Computed values

* LaScNiS3 [P21/m], Cl substituting for S (4-fold site), 1 in 12: DFT-HSE06 substitution energy E_sub 0.4 eV
* VTeSe4 [C2/m], Bi substituting for Te, 1 in 6: DFT-r2SCAN density of states N(E) averaged over approximately E_F ± 0.4 eV 0.356 states/eV per atom, spin polarization near the Fermi level 36.55 %, total magnetic moment per cell 6.585 Bohr magnetons, largest local spin magnetic moment μ_spin 1.558 Bohr magnetons
* YLF (LiYF4), (001)-oriented surface, slab thickness = 5.3 Å: DFT-r2SCAN ionization energy 9.2 eV
* TaMn2Co3 [#65], (010)-oriented surface, slab thickness = 6.2 Å: DFT-r2SCAN magnetization M 1.7 Bohr magnetons per atom
* SrMgAg2Zn2 [#164]: DFT-HSE06 (remark: doubtful: it includes the strain energy of another functional's geometry) heat of formation -0.2 eV atom⁻¹
* CaTl3 [Pm-3m], (111) surface, 5.5 Å film: DFT (LDA) (remark: doubtful: it includes the strain energy of another functional's geometry) surface energy per unit area 0.5 J m⁻²
* BaPdRhGe2 [#119]: rev-vdW-DF2 density of states N(E) averaged over approximately E_F ± 0.4 eV 0.625 states/eV per atom
* AgBSe2, (110)-oriented slab, film thickness ~8 Å, plane indexed on the ordered lattice, S replacing the outermost Se atoms: DFT-HSE06 theoretical minimum vertical band gap 2.724 eV
* WCr [P4/nmm]: SevenNet-0 (machine-learned potential) heat of formation -0.1 eV atom⁻¹
* SrPtGa [P63/mmc], Hg substituting for Ga, 1 in 8: DFT-HSE06 density of states N(E) averaged over approximately E_F ± 0.4 eV 0.465 states/eV per atom
* Y3Co [#62], (001)-oriented surface, slab thickness = 15.4 Å: DFT-r2SCAN work function Φ 3.4 eV
* SrCdSbBr [#166]: HSE06+D3(BJ) theoretical maximum gap around the Fermi energy 1.007 eV, theoretical HOMO-LUMO energy gap ΔE_HL 1.007 eV